When SnCr$_2$Ag$_2$S$_6$ (space group C2/m, #12) is calculated with MACE-MPA-0 (machine-learned potential), the K$_0$ is 55 GPa.
When the point defect $\mathrm{Si_{O}}$ (next to 2 Sc and 1 Ta) in wolframite-type TaScO$_4$ (space group P2/c, #13) (1 in 16) is calculated with HISS, the calculated largest gap near E$_F$ is 2.418 eV and the calculated HOMO-LUMO gap is 1.411 eV.